First-principles data

compound, symmetry, theory, bulk modulus [GPa]
I2SSb2Se, "Pmc21, no. 26", PET-OMat-S+D3(BJ) (machine-learned potential), 22
Fe2Pt8CoNi5, I-42m, EAM (force field), 209